First-principles data

| crystal | symmetry | functional | lowest optical phonon at the zone centre (negative if imaginary) [cm⁻¹] |
|---|---|---|---|
| Sr4AsBr5 | C2/m, #12 | PET-MAD-S 1.6 (machine-learned potential) | 33.88 |
| Ga2CO | R-3m, #166 | MACE-MPA-0 (machine-learned potential) | -25.14 |